Within DFT (PBEsol), Ba1 Cl1 N1 Pb1 (Pmm2, No. 25) (P = 1.5 GPa) is found to have a DOS within ~0.2 eV of EF of 0.253 states/eV per atom and an average band velocity magnitude at EF of 4.272 10⁵ m/s.
niobium(II) sulfide (I4₁md, No. 109) was studied in hybrid DFT (HSE06), where its DOS within ~0.2 eV of EF equals 0.436 states/eV per atom and its average band velocity magnitude at EF equals 5.859 10⁵ m/s.